Calculated properties

Q: What does r2SCAN give for PrLiO₂ in P2₁/c?
A: The electronic permittivity is 4.13, the ionic permittivity is 12.7, the refractive index is 2.03, the birefringence is 0.030, the reflectance below the gap is 0.116 and the electronic polarisability is 6.20 Å³ per formula unit.

Task: estimate the r2SCAN with spin–orbit coupling result for holes in cubic pyrochlore Nb₂Ca₂O₇.
Answer: highest power factor over relaxation time (300 K) 15 ×10¹⁰ W/(m K² s), highest power factor over relaxation time (600 K) 24 ×10¹⁰ W/(m K² s) and highest power factor over relaxation time (900 K) 25 ×10¹⁰ W/(m K² s)

Task: estimate the r2SCAN result for Zn₅Mg₇La in Imm2.
Answer: superconducting temperature at other mu star (0.10) 0.00 K and superconducting temperature at other mu star (0.16) 0.00 K

Task: estimate the r2SCAN+rVV10 result for ikunolite (Bi₄S₃).
Answer: energy of formation -0.3 eV per atom